Calculations on ordered Ga0.875Al0.125N (Cm) with GGA-PBE yield a lattice constant a of 10.44 Å, a lattice constant b of 6.413 Å, a lattice constant c of 5.554 Å, a density of 5.601 g/cm³, a mean distance to the nearest neighbour of 1.946 Å and a β of the conventional cell of 90.01 °.
With DFT-LDA, we obtain for beta-TaNO (P21/c) (+1.5% uniaxial strain along [100]) a mean electron mass of 0.90 electron masses.
With PET-OMat-S (machine-learned potential), we obtain for ZnCd3O4 (P-43m) (+1% biaxial strain in the (111) plane) an energy relative to the unstrained cell of 1.470 meV/atom and a mean in-plane stress, positive in tension of 1.513 GPa.
Calculations on ordered Sc0.5Al0.5N (R-3m) with GGA-PBE yield a mean electron mass of 0.36 electron masses.